First-principles data

- (10-11)-oriented rhombohedral W7Co6 surface [R-3m, rhombohedral], 12.2 Å film: DFT-r2SCAN DOS within ~0.2 eV of EF 0.936 states/eV per atom